At the PBE+rVV10L level, a nanosheet of hexagonal gallium(II) sulfide (thickness of 4 layers) shows an EA of 4.0 eV.
According to r2SCAN meta-GGA, tetragonal Ba1 Nb1 O6 Sr1 Ti1 [P4/nmm, tetragonal] has a cell volume per atom of 13 Å³ per atom.
At the DFT (PBEsol) level, Sc9B3In2Sn [P-3m1] shows a ΔE$_{mix}$ vs. Pm$\bar{3}$m Sc$_3$BIn and Pm$\bar{3}$m Sc$_3$BSn of -3.465 meV/atom.
According to DFT (PBE), a hexagonal Ag1 Au2 Pd1(11$\bar{2}$0) slab [P$\bar{6}$m2, hexagonal] (4.3-Å-thick slab) has a WF of 5.0 eV.
At the DFT (PBE) level, a neutral tungsten-on-germanium antisite defect in orthorhombic Ge2 O8 Si1 W1 [Immm, orthorhombic] (calculated in a cell of 24 atoms) shows a mean outward NN displacement Δr around the defect of 0.052 Å and a maximum host-atom displacement of 0.097 Å.
At the DFT (PBEsol) level, the (11-20) surface of PtCoOSe [R3m] (4.6 Å film) shows a WF of 5.0 eV.
At the DFT-LDA level, a neutral oxygen vacancy defect (next to 1 Nb and 1 Ta) in tetragonal K2 Nb1 O6 Ta1 [P4/mmm, tetragonal] (calculated in a cell of 30 atoms) shows a mean outward NN displacement Δr around the defect of 0.070 Å and a maximum host-atom displacement of 0.109 Å.
According to PBE+D3(BJ), monoclinic S2 Se3 Ta2 [C2/m, monoclinic] has a cell volume per atom of 22 Å³ per atom.